Computed values

When missing oxygen atom in amorphous In-Ga oxide with an In-to-Ga atomic ratio of 2:1 (180-atom sample no. 4) is calculated with DD-PBE0 + transition-state theory with r2SCAN prefactors (remark: a learned potential made the glass; not checked against measurements), the base-10 logarithm of the defect diffusivity in cm²/s at 100 °C in the +2 charge state is -21.3, the base-10 logarithm of the defect diffusivity in cm²/s at 200 °C in the +2 charge state is -17.0, the base-10 logarithm of the defect diffusivity in cm²/s at 300 °C in the +2 charge state is -14.2 and the base-10 logarithm of the defect diffusivity in cm²/s at 400 °C in the +2 charge state is -12.3.
When the gas-phase electron–CHFBr2 collision process yielding the CFBr2⁺ fragment ion, a neutral H atom and 2 free electrons is calculated with CCSD(T)//ωB97X-D3(BJ), the thermochemical threshold at 0 K is 12.13 eV.